With GW (G0W0 from r²SCAN), we obtain for MgBe2Zn3Te6 (P3m1) a computed direct band gap of 2.913 eV. With r2SCAN, we obtain for I4Rb2S (I4/mmm) a computed direct band gap of 1.792 eV.